Cu (space group Fm-3m), Ti-O pair (Ti on Cu's site and interstitial O), cell with 108 lattice sites, defect–defect distance 4.12 Å, 1 bridging host atom, O 6-fold coordinated to Cu by r2SCAN (remark: not checked against measurements) → binding energy (positive for attraction) 0.048 eV